First-principles data

We ran hybrid DFT (HSE06) on an aluminum substitutional on germanium in melilite-type Ba2FeGe2O7 (1 in 8) and found that its calculated widest gap near the Fermi level is 1.670 eV, its calculated gap between filled and empty levels is 0.131 eV, its net spin moment of the cell is 17 μB and its largest spin moment on one atom is 3.762 μB.
When a cadmium substitutional on zinc (site 2 of 2) in HgZn3Se4 (Pmn2_1) (8.33% Cd) is calculated with HISS+SOC, the calculated widest gap near the Fermi level is 1.899 eV and the calculated gap between filled and empty levels is 1.899 eV.
When a gold substitutional on mercury in CdHgS2 (R-3m) (1 in 7) is calculated with hybrid DFT (HSE06), the calculated widest gap near the Fermi level is 1.613 eV and the calculated gap between filled and empty levels is 0.000 eV.
We ran PBE0 on a neutral Al vacancy (site 1 of 5) in InAl5Sb6 (P3m1) (48-atom cell) (remark: doubtful: the moment doesn't fit the electron count, so bands are partly filled on this k-mesh) and found that its calculated widest gap near the Fermi level is 0.755 eV, its calculated gap between filled and empty levels is 0.000 eV, its net spin moment of the cell is 1.5 μB and its largest spin moment on one atom is 0.266 μB.